Calculated properties

| crystal | case | functional | remark | lower bound on the uptake rate on Mo(110) relative to that on Ta₂O₅ at 150 °C, as log10 | upper bound on log10 of the uptake-rate ratio, Mo(110) to Ta₂O₅, at 150 °C |
|---|---|---|---|---|---|
| Mo(110) (clean) vs. a-Ta₂O₅ (4.7 OH nm⁻²) | initial uptake of bis(cyclopentadienyl)dihydridomolybdenum with no inhibitor, precursor pressure of 10 Pa | transition-state theory on optB88-vdW//r²SCAN+rVV10 (no better than guessing on published processes) | r2SCAN+rVV10 missed its lab check on sticking probabilities; first steps on ideal surfaces, not a film's selectivity; one patch of a glass that a learned potential made; the limits are for a further step that takes 1 s or no time; the slab has a lower form; this approach missed its lab check on selectivity; uptake on Mo(110) may be too high; uptake on Ta2O5 may be too low | 0.0 | 4.3 |